Pt2O3F2 (space group P-1) by r2SCAN -> Pt 5d partial density of states at the Fermi level per eV per Pt atom 0.48, O 2p partial density of states at the Fermi level per eV per O atom 0.29, F 2p partial density of states at the Fermi level per eV per F atom 0.068
CsLaMgBr6 (space group P-31c) by r2SCAN+rVV10 -> average volume per atom 40.1 Å3/atom
Pd₂S₃ (space group Cmcm) by r2SCAN+rVV10 shifted to the HSE06 gap -> refractive index along the a axis at 589 nm 5.31, RI at 589 nm (along b) 4.01, index of refraction along c at a wavelength of 589 nm 4.75
CdF₆K₂Tl₂ (space group C2/m) by r2SCAN -> computed band gap 4.01 eV
Ac₂ErRb₃Se₆ (space group C2/m) by r2SCAN+rVV10 -> average volume per atom 33.8 Å3/atom
CaGa₂LaZn₂ (space group P-3m1) by r2SCAN -> Im ε_inter at ħω = 0.5 eV 36, Im ε_inter at ħω = 0.75 eV 28, Im ε_inter at ħω = 1 eV 34, Im ε_inter at ħω = 1.25 eV 30, Im ε_inter at ħω = 1.5 eV 23, Im ε_inter at ħω = 2 eV 17
C3H3IO2 (space group Cmce) by r2SCAN+rVV10 shifted to the HSE06 gap -> long-wavelength limit of the optical refractive index n_∞ 1.88, electronic part of the relative permittivity (ε_el) 3.52, n at 589 nm 1.95, birefringence Δn at long wavelengths 0.380, optical birefringence at 589 nm 0.443, Abbe number V_d 15
CeHgO₈V₂ (space group I-4m2) by r2SCAN -> EFG V_zz (Ce) 6.89 ×10²¹ V/m², EFG asymmetry (Ce) 0.00
Cl₆Fr₂KMo (space group Fm-3m) by r2SCAN+U+rVV10 -> energy separation to the next valence band of the same spin 0.00 eV
Co₂Cs₂PdSe₄ (space group Fmmm) by r2SCAN+rVV10 shifted to the HSE06 gap -> refractive index along the a axis at 589 nm 3.49, RI at 589 nm (along b) 4.35, index of refraction along c at a wavelength of 589 nm 2.86
CRh₂RuY (space group P4/mmm) by r2SCAN -> absorption cross section per particle volume (C_abs/V) for a small sphere immersed in water, 400 to 700 nm 11 μm²/μm³, absorption cross section per particle volume (C_abs/V) for a small sphere immersed in water, 700 to 1350 nm 4.3 μm²/μm³
AgNi₅Se₈ (space group F-43m) by r2SCAN -> distance between the nearest nickel and selenium atoms 2.36 angstrom, distance between the nearest silver and selenium atoms 2.49 angstrom
H₈K₂N₄Zn (space group P-1) by r2SCAN shifted to the HSE06 gap -> index of refraction at 34° to the a-axis for a wavelength of 589 nm 1.61, principal index of refraction at λ = 589 nm with vibration direction 30° from c 1.63, index of refraction at 589 nm for light polarized almost perpendicular to the ac-plane 1.68
SrPtH2Cl8 (space group P-1) by r2SCAN+rVV10 -> energy above the convex hull 49 meV per atom, cohesive energy (E_coh) 3.13 eV atom⁻¹, density ρ 3.31 g cm⁻³, ΔE_f with SOC -1.201 eV atom⁻¹
O₅PaPt (space group C2/c) by r2SCAN -> formation energy -2.07 eV atom⁻¹
C10H6Cl4O2P2 (space group P21) by r2SCAN+rVV10 -> linear pressure coefficient of E_g -66.5 meV/GPa, computed bandgap volume deformation potential α_V 0.75 eV, computed direct band gap deformation potential ∂E_g,dir/∂ln V 0.78 eV, B 11.3 GPa
AuBaGeMg₂ (space group I4mm) by r2SCAN -> bare Drude plasma energy 4.12 eV, minimum Drude plasma frequency over polarization directions 3.82 eV, solar absorptivity of the opaque material 47 %, light transmittance τ_v of a 10 nm layer 22 %, hyperbolic bandwidth 0.00 eV, mean imaginary dielectric constant ε₂ due to interband transitions at wavelengths of 800 to 2500 nm 14
PdPt₂Sn (space group I-4m2) by r2SCAN -> average volume per atom 16.3 Å3/atom
FeMgRh₄Zn₂ (space group P4/mmm) by r2SCAN -> Fe 3d electron count per atom (filled states) 6.4, normalized first moment of the occupied Fe 3d projected density of states about E_F -3.72 eV, Rh 4d electron count per atom (filled states) 8.7, normalized first moment of the occupied Rh 4d projected density of states about E_F -2.21 eV, Zn 3d electron count per atom (filled states) 10, normalized first moment of the occupied Zn 3d projected density of states about E_F -6.78 eV
GaLaPtY (space group Amm2) by r2SCAN -> average volume per atom 24.9 Å3/atom
Br₈Ge₂NaY (space group P-1) by r2SCAN+rVV10 -> EFG V_zz (Na) 0.47 ×10²¹ V/m², EFG asymmetry (Na) 0.50, size of the Na NMR quadrupolar coupling C_Q 1.18 MHz, highest zero-field quadrupole resonance frequency of the Na nuclei 0.616 MHz, EFG V_zz (Y) -1.75 ×10²¹ V/m², EFG asymmetry (Y) 0.75
Br₃FPdRb₂ (space group Amm2) by r2SCAN+rVV10 -> Rb 4p electron count per atom (filled states) 6.0, occupied Rb 4p band center relative to the valence band maximum -9.61 eV, Pd 4d electron count per atom (filled states) 8.8, occupied Pd 4d band center relative to the valence band maximum -1.53 eV, Br 4p electron count per atom (filled states) 5.5, occupied Br 4p band center relative to the valence band maximum -1.93 eV
BaOSb₂Sc₂ (space group P4/mmm) by r2SCAN+rVV10 -> shear modulus 40.0 GPa, modulus of elasticity in tension 98.1 GPa, ν 0.23, density ρ 5.44 g cm⁻³, B 54.9 GPa, elastic anisotropy index Aᵁ 0.79
Ga₃Ge₂IrMg₃ (space group P-62m) by r2SCAN -> reflectivity at 450 nm 56 %, reflectivity at 550 nm 55 %, reflectivity at 633 nm 51 %, reflectivity at 650 nm 51 %